Formula; Space group; Case; Method; Remark; Aggregate compressional wave velocity VP [km s⁻¹]; Transverse elastic wave velocity in the polycrystal [km s⁻¹]; Debye temperature (elastic) [K]; expt.
zincblende HgTe; -; -; LDA; -; 2.866; 1.348; 140.4; longitudinal speed of sound 2.76 km/s (298 K), Debye temperature 144 K (sphalerite, 0 K)
half-Heusler HfPtGe; F4̄3m; -; PET-MAD-S 1.6+D3(BJ) (machine-learned potential); -; 4.259; 2.066; 259.6; -
Ni3 Ru1; R3̄m; -; GGA-PBE; -; 6.060; 3.277; 478.2; -
rocksalt InN; Fm3̄m; -; vdW-DF2; -; 5.285; 3.177; 428.2; InN (P63mc): Debye temperature 660 K (298 K)
Co3 Te4; Fd3̄m; -; MACE-MPA-0 (machine-learned potential); -; 4.375; 2.365; 284.5; -
BaSrZr2O6; Fm-3m; -; MACE-MPA-0+D3(BJ) (machine-learned potential); -; 7.045; 4.001; 538.7; -
Ir3Ga; Pm-3m; -; MACE-MPA-0 (machine-learned potential); -; 4.890; 2.427; 331.6; -
Si7 Sn1; P4̄3m; in the GeSi₇ lattice; GGA-PBEsol; -; 7.386; 3.990; 485.6; -
rocksalt HfN; Fm3̄m; -; PET-OMat-S (machine-learned potential); -; 5.628; 3.138; 458.8; Debye temperature 421 K (B1, calorimetric, computed per mole of metal atoms, not per mole of all atoms, low-temperature specific heat)
Ga1 Ni3; Pm3̄m; -; SevenNet-l3i5 (machine-learned potential); -; 5.578; 2.751; 408.2; -
cubic perovskite CaSnO₃; Pm3̄m; -; PET-OMAD-S (machine-learned potential); -; 7.146; 4.000; 564.0; "CaSnO3 (orthorhombic, Pnma): longitudinal speed of sound 6.97 km/s (polycrystal); CaSnO3 (perovskite structure, Pnma): transverse speed of sound 3.87 km/s (polycrystal)"
CuAu-I ordered InGaAs₂; P4̄m2; -; LDA; doubtful: the run may have ended in a false, metastable or unconverged electronic or spin state; 4.427; 2.381; 271.7; -